First-principles data

| compound | symmetry | theory | formation energy [eV/atom] | measured |
|---|---|---|---|---|
| CaMg2 | P63/mmc | PET-MAD-S 1.6 (machine-learned potential) | -0.14 | formation enthalpy = -40.2 kJ/mol (Laves phase, 298 K, Sn solution calorimetry) |